According to r2SCAN+rVV10, ZrNiSe2 [P3m1, #156] has an enthalpy of formation of -1.11 eV per atom.

At the r2SCAN+rVV10 level, ThCuTlTe3 [Cmcm, #63] shows an enthalpy of formation of -0.86 eV per atom.